{"formula": "Pb2RuTaO6", "sg": "P4/mmm", "case": "+1% biaxial strain in the (110) plane", "xc": "r2SCAN", "a [Å]": 4.023, "cell length c [Å]": 8.102, "calculated density [g/cm³]": 10.04, "mean NN distance [Å]": 2.134, "shortest center-to-vertex distance in the Pb coordination polyhedron [Å]": 2.676, "longest Pb–X distance (X = first-shell neighbor) [Å]": 3.045}
{"formula": "Zr2TiPtS8", "sg": "P2/m", "case": "+1.2% uniaxial strain along [010]", "xc": "rev-vdW-DF2", "E(ε) − E(0) [meV per atom]": 1.168, "σ (uniaxial, tension positive) [GPa]": 1.609}
{"formula": "ordered Hf0.25Zr0.25Ti0.5O2", "sg": "Cm", "xc": "PBEsol", "hole effective mass (harmonic mean over directions) [m_e]": 1.723}
{"formula": "La2CuN3", "sg": "Immm", "case": "+2.4% biaxial strain in the (100) plane", "xc": "LDA", "calculated energy gap [eV]": 0.00}
{"formula": "Sn3Ge3Se5Te", "sg": "P4mm", "xc": "MS-PBEl", "calculated minimum direct energy gap [eV]": 0.389}
{"formula": "C6H22Br4N2Sn", "sg": "P-1", "xc": "r2SCAN", "remark": "doubtful: it includes the strain energy of another functional's geometry", "formation energy from the elements [eV per atom]": -0.36}
{"formula": "PdCo3SiGe3", "sg": "Cm", "case": "-2.4% biaxial strain in the (100) plane, other dimensions held", "xc": "r2SCAN", "density of electronic states g(E) within roughly 0.2 eV on either side of the Fermi level [states/eV per atom]": 0.461, "mean biaxial stress (tension positive) [GPa]": -10.02}
{"formula": "cesium bifluoride", "sg": "P6_3/mmc", "xc": "SevenNet-0 (machine-learned potential)", "bulk modulus B [GPa]": 16}
{"formula": "K4Au4SnPb", "sg": "C2", "xc": "PET-MAD-S 1.6 (machine-learned potential)", "formation energy from the elements [eV per atom]": -0.34}
{"formula": "ordered Ba0.5Ca0.5CdBi2", "sg": "Imma", "xc": "BEEF-vdW", "remark": "doubtful", "density of electronic states g(E) within roughly 0.4 eV on either side of the Fermi level [states/eV per atom]": 0.314}
{"formula": "6H-Ba4Ta2O9", "sg": "P6_3/m", "case": "at 12 GPa", "xc": "HSE06", "calculated energy gap [eV]": 5.36}
{"formula": "BaAuZn2Ga", "sg": "I4mm", "xc": "PET-OMat-S (machine-learned potential)", "mean atomic volume [Å³ per atom]": 23.1}
{"formula": "Au7Ge", "sg": "Fm-3m", "xc": "rSCAN", "mean atomic volume [Å³ per atom]": 17.8}
{"formula": "Cr4AgZnO8", "sg": "F-43m", "xc": "HSE06", "calculated energy gap [eV]": 0.00}
{"formula": "ordered Cs0.5K1.5S", "sg": "P-4m2", "xc": "PBEsol", "formation energy from the elements [eV per atom]": -1.06}
{"formula": "Ti2FePt", "sg": "P4/mmm", "xc": "PBEsol", "ΘD (elastic) [K]": 319.5}
{"formula": "Nb4P5", "sg": "I4/m", "case": "+1% biaxial strain in the (001) plane", "xc": "rSCAN", "density of electronic states g(E) within roughly 0.2 eV on either side of the Fermi level [states/eV per atom]": 0.506}
{"formula": "Sr2AgHgBi2", "sg": "P3m1", "case": "-0.75% biaxial strain in the (0001) plane", "xc": "PBEsol", "density of electronic states g(E) within roughly 0.4 eV on either side of the Fermi level [states/eV per atom]": 0.292, "E(ε) − E(0) [meV per atom]": 0.699, "mean biaxial stress (tension positive) [GPa]": -0.605}
{"formula": "ScV3CoO8", "sg": "Cc", "xc": "r2SCAN", "net magnetic moment μ [Bohr magnetons per atom]": 0.08}
{"formula": "Fe5Co6Pb", "sg": "Immm", "xc": "PBEsol", "density of electronic states g(E) within roughly 0.4 eV on either side of the Fermi level [states/eV per atom]": 0.923, "spin polarization P close to the Fermi level [%]": -60.23, "largest single-site spin moment (m_max) [μ_B]": 2.809}
{"formula": "FeNi12Ag3", "sg": "P4/mmm", "xc": "r2SCAN", "remark": "doubtful: it includes the strain energy of another functional's geometry", "formation energy from the elements [eV per atom]": 0.17}
{"formula": "Mo4ReS9Te", "sg": "Cm", "xc": "HSE06+D3(BJ)", "remark": "doubtful: it includes the strain energy of another functional's geometry", "formation energy from the elements [eV per atom]": -0.80}
{"formula": "KRbSn2O3", "sg": "R-3m", "xc": "HSE06", "mean atomic volume [Å³ per atom]": 22.6}
{"formula": "ordered Sc0.2In0.4Al0.4N", "sg": "R3m", "xc": "HSE06", "calculated density [g/cm³]": 5.011, "mean NN distance [Å]": 1.997, "a [Å]": 3.328, "cell length c [Å]": 41.30, "average distance from the Al site to its 4 nearest neighbors [Å]": 1.973}